Simulation summary

Within r2SCAN, Bi incorporated on the Mn sublattice (BiMn) in hexagonal MnCoGe [#194] (substituted fraction x = 1/12) (remark: doubtful: the cell, or its vacuum, may be too small for this result) is found to have a mean distance between the dopant and its 14 nearest neighbours of 2.973 Å.